Computed values

With mBEEF, we obtain for La₂SnSe (lanthanum tin selenide) (P4/mmm) a N(E) within ~0.2 eV of EF of 0.211 states/eV per atom and a ⟨vF⟩ of 5.038 10⁵ m/s.